Simulation summary

Crystal, Space group, Case, Method, Remark, Result
copper manganese tin selenide CuMnSnSe4, Imma, "neutral Cu vacancy, 28-atom simulation cell", AM05, -, mean density of states in a window of roughly ±0.4 eV centred on EF 0.385 states/eV per atom; near-EF spin polarization -15.64 %; net spin magnetic moment per cell 11.1 μB; maximum spin magnetic moment on a single atom 3.034 μB
strontium rhodium nickel antimonide Sr2Rh4NiSb3, P-4m2, -, DFT-PBEsol, -, mean density of states in a window of roughly ±0.4 eV centred on EF 0.783 states/eV per atom; near-EF spin polarization -7.48 %; maximum spin magnetic moment on a single atom 0.417 μB
In12SnBi3 intermetallic, P4/mmm, "neutral In vacancy (site 1 of 5), 32-atom simulation cell", DFT-PBEsol, doubtful, mean density of states in a window of roughly ±0.4 eV centred on EF 0.475 states/eV per atom
Mg2Rh3In intermetallic, P4/mmm, "substitutional Sn on the In site, 1-in-4 replacement", DFT (LDA), -, mean density of states in a window of roughly ±0.4 eV centred on EF 0.469 states/eV per atom